According to B2GP-PLYP-D3(BJ)//ωB97X-D3(BJ), the gas-phase dissociative ionization e⁻ + Ta(NEt)I3 → Ta(NEt)I2⁺ + I + 2 e⁻ (remark: not checked against measurements) has a 0 K thermochemical limit for the reaction of 10.97 eV.

According to scalar-relativistic r2SCAN, an isolated pair of neutral Cs and Pb atoms (lowest electronic state found, classical scattering by the repulsive part of the potential, Cs striking Pb at rest, by laboratory energy) (remark: not checked against measurements) has a nuclear contribution to the stopping cross section at 164 eV of 511 eV Å², a nuclear contribution to the stopping cross section at 492 eV of 973 eV Å², a nuclear contribution to the stopping cross section at 1641 eV of 1870 eV Å² and a nuclear contribution to the stopping cross section at 4924 eV of 3110 eV Å².

At the HSE06 on r2SCAN geometries level, an O atom (neighbours Ga at 1.94 Å (which has 3 O), Zn at 2.00 Å (4 O), Zn at 2.01 Å (4 O), In at 2.25 Å (6 O); 2.6 Å from the defect) at an O vacancy (charge +1; the missing O was bonded to 1 Ga and 3 Zn; nearest metals Ga at 1.7 Å, Zn at 2.1 Å, Zn at 2.4 Å, Zn at 2.7 Å and Zn at 3.3 Å) in amorphous In-Ga-Zn-O (In:Ga:Zn = 1:3:6) (remark: not checked against measurements; a learned potential made the glass; this form is never the stable one in HSE06) shows a ¹⁷O a_iso of -126 MHz, a ¹⁷O hyperfine principal value (smallest in magnitude) of -112 MHz, a principal value of A(¹⁷O) with the second-largest magnitude of -112 MHz and a largest-magnitude ¹⁷O A-tensor principal component of -154 MHz.

According to PBEsol on r2SCAN geometries, an extra Ru atom in amorphous Hf2Si2O5N2 (mean over cells' lowest sites) (remark: not checked against measurements; a learned potential made the glass; this method may prefer other sites) has a transition level ε(+4/+2) measured from the VBM of 0.42 eV and a transition level ε(+2/+1) measured from the VBM of 1.20 eV.